Simulation summary

1. low-density a-InGaZnO4 (ρ = 5.24 g/cm³), In atom (bonded to 5 O; to 6 O without the defect; 3.80 Å from the defect) at interstitial H (charge +1; as a hydroxyl; nearest metals Zn at 2.6 Å, Zn at 2.6 Å, In at 2.8 Å, In at 2.9 Å and Ga at 3.2 Å): DFT (r2SCAN) (remark: such values missed their lab check, which had only other elements; a learned potential made the glass) QCC C_Q for In-115 360 MHz, asymmetry parameter η of the electric field gradient tensor 0.69